Computed values

crystal & symmetry & method & average linear CTE at 300 K from full quasi-harmonic PBEsol calculations [×10⁻⁶ K⁻¹] \\
\hline
Au2TiAl & Fm-3m & PBEsol, fully quasi-harmonic & 16.0 \\